| Crystal | Symmetry | Case | Theory | Remark | Result |
|---|---|---|---|---|---|
| hexagonal S1 Sb3 Zr5 | P63/mcm, no. 193 | structure optimized with r2SCAN | DFT (PBEsol) | - | ρλ along the a axis at constant λ 32.1 ×10⁻¹⁶ Ω m²; resistivity–mean free path product for transport along c, constant-λ approximation 15.2 ×10⁻¹⁶ Ω m²; ρ·λ (constant-MFP model, with ρ taken as 3/Tr σ) 23.4 ×10⁻¹⁶ Ω m² |
| non-crystalline In2O3 | - | O atom (neighbours In at 2.10 Å (which has 5 O), In at 2.25 Å (6 O), In at 2.25 Å (6 O), In at 2.30 Å (6 O)), defect-free quenched configuration #1 | DFT (r2SCAN) | not checked against measurements; a learned potential made the glass | O 1s binding energy shift without final-state effects, relative to the O average in the defect-free film 0.03 eV |
| W at the (10-12)[1-210] symmetric tilt grain boundary in hcp Ru | - | 1.46 solute atoms per nm² | DFT (PBEsol) | the same calculation in r2SCAN missed its lab check | segregation energy at the most stable site, relative to the most stable site in bulk Ru (negative = bound) -0.25 eV |
| amorphous Al2O3 with 7.2 OH per nm² | - | C atom (bonded to H, C and N; 1.0 Å above the adsorbate-free surface's top heavy atom) of intact adsorbed imidazole, coverage 0.90 per nm² | r²SCAN+rVV10 | one small patch, and a learned potential made the glass; the surface is metastable, as it has a lower form | d_C-H 1.08 angstrom; bond length d(C-C) 1.36 angstrom; d_C-N 1.38 angstrom |
| AlH(Me-amd) adsorbed on the Rh(111) surface | - | Me-amd: N,N'-dimethylacetamidinate | rev-vdW-DF2 | this method missed its lab check | reaction energy to form it from solid aluminum and gaseous CH4, NH3 and H2 0.83 eV |
| otherwise hydrogen-covered silicon (001)-(2×1) surface with SB steps in the rebonded configuration | - | reaction Ge2H6(g) → Ge2H5* + H* (dissociative adsorption) at two neighbouring rebonded atoms at a step's foot (bare Si and bare Si), A = 4.73 nm² per surface cell | transition-state theory on HSE06-D3(BJ)//r²SCAN+rVV10 | r2SCAN+rVV10 missed its lab check on barriers; the saddle may be that of another motion | log10 of the reaction rate per free site in s⁻¹ from the gas at 1 Torr and 600 °C 4.3; log10 of the reaction rate per free site in s⁻¹ from the gas at 1 Torr and 800 °C 3.9; log10 of the reaction rate per free site in s⁻¹ from the gas at 1 Torr and 1000 °C 3.6; log k (base 10, s⁻¹) referenced to the adsorbed state, T = 400 °C 11.6; log k (base 10, s⁻¹) referenced to the adsorbed state, T = 600 °C 11.7; log k (base 10, s⁻¹) referenced to the adsorbed state, T = 800 °C 11.8 |
| C49 ZrSi2 | - | - | hybrid DFT (HSE06) | not checked against measurements | G/A (ballistic) across (001) 0.372 ×10¹⁵ S/m²; G/A (ballistic) across (100) 0.331 ×10¹⁵ S/m²; G/A (ballistic) across (010) 0.205 ×10¹⁵ S/m²; G/A (ballistic) across (110) 0.327 ×10¹⁵ S/m²; G/A (ballistic) across (101) 0.344 ×10¹⁵ S/m²; G/A (ballistic) across (011) 0.367 ×10¹⁵ S/m² |
| the reaction SiCl2I* → SiClI* + Cl* on Mo/Si-terminated tetragonal MoSi2(110) | - | - | harmonic transition-state theory on r²SCAN+rVV10//rev-vdW-DF2 | the same calculation in rev-vdW-DF2 missed its lab check on barriers | log10(kf/s⁻¹) at 200 °C 11.4; log10(kf/s⁻¹) at 300 °C 11.6; log10(kf/s⁻¹) at 400 °C 11.8; log10 of the reverse rate coefficient in s⁻¹ per surface site at 300 °C, for unit coverages of the reacting species 11.4 |
| NH2/NH-terminated amorphous Si3N4 (4.3 NH2/nm², 4.3 NH/nm²) | - | reaction Ru(tmm)(CO)3 → Ru(tmm)(CO)2* + CO (Ru(tmm)(CO)3 = tricarbonyl(trimethylenemethane)ruthenium) at a full inhibitor layer of HCOOH (bound by HCOOH + NH2* → CHO2* + NH3; 4.3 per nm²), less one molecule per cell,, 10 Pa gas pressure, 1.16 nm² cell | transition-state theory on HSE06-D3(BJ)//r²SCAN+rVV10 | not checked against measurements; an unconfirmed saddle; its edge-sharing tetrahedra may be unusually reactive; one patch of a glass that a learned potential made; the separated products may be too high; the slab has a lower form; with estimated vibrations | common logarithm of the net per-site reaction rate in s⁻¹ at 150 °C, competition from other reactions ignored -12.6; common logarithm of the net per-site reaction rate in s⁻¹ at 250 °C, competition from other reactions ignored -10.3; common logarithm of the net per-site reaction rate in s⁻¹ at 350 °C, competition from other reactions ignored -8.6 |
| second transition state in the aqueous cleavage of the Si-O bond of Si(OSiH3)(OH)2-OSiH3 (a cluster model of SiO2) by acid hydrolysis with H3O⁺ | - | 3 further explicit waters, etchant at 1 mol/L, associative path; at this point: H transfer | B3LYP-D4/C-PCM | - | Si(central)–O(leaving) bond length 1.818 angstrom; magnitude of the unstable-mode frequency 520 cm-1 |
| amorphous SiO2 film surface with an areal OH density of 4.1/nm² | - | reaction Mo(CO)6 → Mo(CO)5* + CO at a full inhibitor layer of CF3COOH (bound by CF3COOH + OH* → C2O2F3* + H2O; 3.4 per nm²), A = 1.45 nm² per cell | r²SCAN+rVV10 | not checked against measurements; an unconfirmed saddle; one patch of a glass that a learned potential made; the slab has a lower form | energy of the transition state with respect to the separated reactants 1.07 eV; ΔE‡ (from the adsorbed state) 1.69 eV; TS energy on the inhibited surface relative to that on the uninhibited surface, each at its best site 0.70 eV |
| amorphous In-Zn-O with In:Zn = 1:2 | - | O atom (bonded to 4 Zn; 3.04 Å from the defect) at an O vacancy holding one H (charge +1; as H on metal; the missing O was bonded to 1 In and 3 Zn; nearest metals Zn at 1.6 Å, Zn at 2.3 Å, In at 2.3 Å, Zn at 2.9 Å and Zn at 3.6 Å) | DFT (r2SCAN) | not checked against measurements; a learned potential made the glass; includes a lasting rearrangement of the glass; without the cell's charged background, about 0.2 eV higher per unit of positive charge; with the core hole its sign may differ | O 1s binding energy shift without final-state effects, relative to the O average in the defect-free film -0.04 eV; O 1s BE shift (initial state only, same atom, defective minus pristine) 0.12 eV |
| zinc-blende Si0.5Ge0.5 | F-43m, no. 216 | V(Ge) defect, an ordered alloy, charge -3, spin 1/2, about C2v symmetry, nucleus: Si with 4 Ge at 2.41 to 2.46 Å, 4.39 Å from the atom with the most spin, mean of 2 alike | hybrid DFT (HSE06) | a lower, rearranged state exists; the state is in doubt; the isotropic part lacks core polarization | smallest-magnitude principal value of the ²⁹Si hyperfine tensor -35.1 MHz; intermediate-magnitude principal value of the ²⁹Si hyperfine tensor -36.2 MHz; largest-magnitude principal value of the ²⁹Si hyperfine tensor -50.9 MHz |
| the gas-phase ligand exchange Cu(Me-amd) + SiH3N(CH3)2 → Cu(N(CH3)2) + SiH3N(C(CH3)(NCH3))(CH3) | - | Me-amd: N,N'-dimethylacetamidinate | r²SCAN-D4//ωB97X-D3(BJ) | not checked against measurements | enthalpy change at 298 K from the separated reactants to the singlet activated complex of step 1 of 2 -100.5 kJ/mol |
| zinc-blende GaAs | - | O(As) defect | DFT (r2SCAN) | - | Bader charge of the O atom in charge state +1 -1.27 e; Bader charge of the O atom in charge state 0 -1.27 e; Bader charge of the O atom in charge state -1 -1.30 e |
| 5-atom In cluster on a free-standing MoS2 monolayer with 1/16 of the top-layer S atoms removed | - | most stable structure located, not reacted with the substrate | r²SCAN+rVV10 | this method missed its lab check; each separated part has a vacancy of its own; the flat form isn't level | binding energy per atom relative to isolated adatoms (positive = bound) -0.36 eV; energy cost of splitting off one atom as an isolated adatom -0.69 eV; fragmentation energy, N → 3 + 2 atoms, both fragments adsorbed -0.71 eV |
| non-crystalline InGaZnO4 | - | Zn atom (bonded to 4 O; 3.85 Å from the defect) at an O vacancy holding one H (charge -1; as H on metal; the missing O was bonded to 3 In and 1 Zn; nearest metals In at 2.1 Å, Zn at 2.3 Å, In at 2.5 Å, In at 2.8 Å and Ga at 3.0 Å) | DFT (r2SCAN) | such values missed their lab check; a learned potential made the glass; it may ionize in a larger cell; metals trap two of the electrons, and in HSE06 such forms are almost never as stable as charge +1; includes a lasting rearrangement of the glass | zinc-67 quadrupolar coupling C_Q -25.3 MHz; quadrupole asymmetry parameter η 0.66 |
| the gas-phase reaction InMe2(NC4H8) → InMe2 + NC4H8 | - | NC4H8: pyrrolidino | r²SCAN-D4//PBE0-D3(BJ) | not checked against measurements | bond dissociation enthalpy at 298 K 229.8 kJ/mol |
| free-standing (100) film of 3 cation layers cut from body-centred tetragonal (P42/mnm) GaN | - | bare slab, Miller indices for a 5.5 × 5.5 × 3.2 Å cell | LDA on r²SCAN+rVV10 geometries | not checked against measurements | surface formation energy (mean of both faces) 1.30 J/m2; E − E_bulk(wurtzite, P63mc) 596.3 meV per cation; energy of the crystal that it was cut from relative to the bulk wurtzite (P63mc) phase 124.9 meV per cation; vacuum-level difference ΔE_vac between the two sides (absolute value) 0.00 eV |
| antipolar orthorhombic (Pbca) Hf0.5Zr0.5O2 with La on 6.25% of the cation sites and compensating vacancies on 1.56% of the O sites | - | clamped to the polar phase's (001) plane at 0% biaxial strain, in its own lowest orientation, one quasi-random Hf15Zr15La2O63 cell | HSE06 on r²SCAN+rVV10 geometries | not checked against measurements | computed band gap (counting any defect levels) 5.14 eV |
| 4H-SiC | P63mc, no. 186 | Pd(C) defect, 4H phase, 1×10²⁰ cm⁻³ defects on C h sites, charge state +2, without free-carrier scattering | r²SCAN + T-matrix and Boltzmann transport | this method missed its lab check on dopants that give free carriers | average defect scattering rate of 2 THz phonons from mass contrast alone 1.0 ns⁻¹; average defect scattering rate of 3 THz phonons from mass contrast alone 7.5 ns⁻¹; average defect scattering rate of 4 THz phonons from mass contrast alone 48 ns⁻¹; average defect scattering rate of 6 THz phonons from mass contrast alone 360 ns⁻¹; average defect scattering rate of 8 THz phonons from mass contrast alone 85 ns⁻¹; average defect scattering rate of 12 THz phonons from mass contrast alone 74 ns⁻¹ |
| Rh(CH3C(CH2)CH3)Cl2(ad) → RhCl2(ad) + CH3C(CH2)CH3(ad) on RhAl(110) (Al/Rh termination) | - | - | r²SCAN+rVV10//rev-vdW-DF2 | this method puts whole depositions too far uphill | energy change of the surface reaction, each species adsorbed on its own -0.20 eV |
| interstitial N at the coincidence interface of tetragonal MoSi2(110) with N-terminated WC-type TaN(0001) | - | one solute per 0.71 nm² of interface, lattice-matched at 4:9 surface cells with a 0.1° twist, mismatch strain of 2.8% and 2.5% taken up by TaN | DFT (PBEsol) | the same calculation in r2SCAN missed its lab check; an idealized interface, with no sites tried inside the TaN; the fracture surfaces are metastable | Rice-Wang strengthening energy per solute atom (positive = strengthening, negative = embrittling), solute remaining on the TaN surface 1.88 eV |
| organosilicate glass (SiCOH) with one methyl group to each Si (modelled as Si22C22O33H66) | - | one Ne atom | r²SCAN+rVV10 | not checked against measurements; the glass is a bond-switching model; in some cells the gas only turns or shifts at the saddle, or what the saddle joins is unconfirmed, or the barrier is only a lower bound for its path, or one of the path's saddles is unconfirmed, so the barrier may be too low | median Ea for permeation (highest transition state on the easiest route through the glass vs. the free gas, n = 5 cells) 0.13 eV; median ZPE-corrected permeation barrier over 5 cells, from the free gas to the highest point of the easiest path through the amorphous network 0.14 eV; median diffusion barrier over 5 cells (highest point on the lowest-barrier path through the glass, relative to the lowest-energy site) 0.26 eV; diffusion barrier height ΔE‡ + ΔZPE (highest point of the easiest path through the glass minus the lowest site, median of 5 cells) 0.26 eV |
| amorphous In-Ga-Zn oxide (In:Ga:Zn = 4:2:3) | - | defect-free | HSE06 ΔSCF on r²SCAN geometries | such values missed their lab check; a learned potential made the glass | change in the mean binding-energy difference O 1s less Ga 2p (relative to crystalline β-Ga2O3, mean over 6 quenched samples) -0.32 eV; change in the mean binding-energy difference O 1s less Ga 2p (relative to crystalline β-Ga2O3, lowest of 6 quenched samples) -0.39 eV; change in the mean binding-energy difference O 1s less Ga 2p (relative to crystalline β-Ga2O3, highest of 6 quenched samples) -0.21 eV; 1-standard-deviation spread of the change in the mean oxygen 1s minus gallium 2p binding energy difference over 6 quenched samples 0.07 eV; change in the mean binding-energy difference O 1s less In 3d (relative to crystalline In2O3, mean over 6 quenched samples) 0.07 eV; change in the mean binding-energy difference O 1s less In 3d (relative to crystalline In2O3, lowest of 6 quenched samples) -0.04 eV |
| intermediate formed during B–O scission of B(OH)2-OB(OH)2 (B2O3 model cluster) by OH⁻ in water | - | 3 further explicit waters, etchant at 1 mol/L, associative path; at this point: adduct | ωB97M-V/SMD//B3LYP-D4 | - | Wiberg index of the scissile B–O bond to the leaving group 0.68; IAO atomic charge at the B centre 0.89 e; IAO charge on the leaving O -0.77 e |
| clean copper (111) surface | - | (diisopropylamino)silane adsorbed, A = 0.88 nm² per cell | rev-vdW-DF2//r²SCAN+rVV10 | this method missed its lab check on desorption | ΔE_ads for the molecularly adsorbed state (negative = stable) -0.74 eV |
| removal of one bromine atom from an isolated IrClBr molecule to leave IrCl | - | - | CCSD(T)//ωB97X-D3(BJ) | not checked against measurements; includes a large, rough spin-orbit shift | bond cleavage energy at 0 K 3.45 eV |
| 3C-SiC (F-43m) with Sb on 1.56% of the C sites (7.6×10²⁰ cm⁻³) | - | periodic array of neutral dopants, at the undoped r2SCAN lattice, no spin-orbit coupling | LAK on r²SCAN geometries | not checked against measurements; the valence band edge is ill-defined | shift caused by doping in the lowest of the levels split from the top of the valence band -0.184 eV; spectral weight of the lowest sublevel of the split valence band edge 59 %; doping-induced shift of the second-lowest sublevel of the split valence band edge 0.371 eV; spectral weight w of the second-lowest-lying state split from the VB edge 37 % |
| gas-phase reaction Mo(cyclo[CH2CHCHCHCHCHCH])(CO)2 + cyclo[NHSiH2NHSiH2] → MoH(cyclo[CH2CHCHCHCHCHCH])(cyclo[NSiH2NHSiH2])(CO)2 | - | second reactant: a molecular model of a silazane ring of two Si; surface modeled: silicon nitride | PW6B95-D3(BJ)//ωB97X-D3(BJ) | not checked against measurements; a structure keeps a stray imaginary mode | heat of reaction ΔH at 298 K -47.2 kJ/mol |
| gas-phase ion-pair formation e⁻ + AsH(NHMe)2 → As(NHMe)2⁺ + H⁻ + e⁻ | - | - | CCSD(T)//ωB97X-D3(BJ) | not checked against measurements | thermodynamic threshold energy at 0 K 8.09 eV |
| tetragonal perovskite PbTiO3 | - | Cr(i) defect, optimal growth conditions for doping, Cr at -2.1 eV on a chemical-potential scale where the pure element is 0 | r²SCAN with HSE06 band edges | a lower state may be missing; the defect may not keep this charge in a larger cell; an unsure finite-size correction; not checked against measurements | ΔEf(q = +6) with the Fermi energy at the VBM -2.20 eV |